First-principles data

r2SCAN+rVV10 run on TlMg3In5Te12 [C2], Ag interstitial defect (Ag_{i}) (remark: may include the filling of a band) finished: interstitial silver binding energy = -0.55 eV
r2SCAN+rVV10 run on Li2CdSnTe4 [Pmn2_1], Ag interstitial defect (Ag_{i}) (remark: with one Li atom pushed out of its site, may include the filling of a band) finished: interstitial silver binding energy = -0.85 eV